With DFT-PBEsol, we obtain for the (10-10) surface of RhCo in R-3m (6.1 Å film) a density of states within about 0.2 eV of the Fermi level of 1.641 states/eV per atom, a spin polarisation near the Fermi level of -31.56 % and a largest spin moment on one atom of 2.050 μB. Calculations on NaAgP4Bi2Se12 in P1 with DFT-PBE yield an energy of formation of -0.26 eV/atom.